Computed values

PET-OMAD-S (machine-learned potential) run on YScInN3 (space group Cmcm, orthorhombic) finished: ΔE_f = -1.22 eV atom⁻¹
PET-MAD-S 1.6+D3(BJ) (machine-learned potential) run on ZrSnS4 (space group P2/m, monoclinic) finished: mean atomic volume = 23.0 Å³/atom
PET-OMat-S (machine-learned potential) run on FeSb3 (space group Im-3) finished: mean atomic volume = 24.2 Å³/atom
HSE06 hybrid DFT run on In2Al5As7 (space group I-4m2, tetragonal) finished: calculated E_g (direct) = 1.950 eV
DFT-LDA run on SnMoS2Se2 (space group P3m1) finished: mean atomic volume = 20.2 Å³/atom
DFT (PBE) run on NdFe4Co5Si4 (space group I4/mcm, tetragonal) finished: ΔE_f = -0.41 eV atom⁻¹
DFT-LDA run on BaPbZr2O6 (space group Pmm2, orthorhombic), -3.6% uniaxial strain along [100] (remark: doubtful) finished: hole effective mass (harmonic mean over directions) = 1.429 m_e
PET-OMat-S (machine-learned potential) run on BiTiO3 (space group R3m, rhombohedral) finished: frequency of the highest optical mode at Γ in the computed cell = 664.1 1/cm
r2SCAN meta-GGA run on AlInGa4As6 (space group Cm, monoclinic), +3.6% biaxial strain in the (001) plane, other dimensions held finished: calculated E_g = 0.41 eV
DFT (PBE) run on LuIn3 (space group Pm-3m, cubic) (remark: doubtful) finished: DOS near E_F (about ±0.2 eV) = 0.414 states/eV per atom
Tersoff (force field) run on ordered Ge0.9Si0.1 (space group R3m, rhombohedral) finished: Voigt–Reuss–Hill shear modulus = 57.81 GPa, Young's modulus (Voigt–Reuss–Hill average) = 139.0 GPa, Voigt-Reuss-Hill Poisson ratio ν_VRH = 0.202, Vickers hardness (empirical model) = 8.729 GPa, v_L (polycrystal) = 5.529 km/s, transverse elastic wave velocity in the polycrystal = 3.378 km/s
r2SCAN meta-GGA run on In3GaTe3Se (space group Immm, orthorhombic) finished: a-axis length = 6.072 Å, unit cell dimension b = 6.126 Å, c = 12.02 Å, mass density = 6.507 g cm⁻³, mean nearest-neighbor separation = 2.947 Å, shortest bond length from Te to its first coordination sphere = 2.969 Å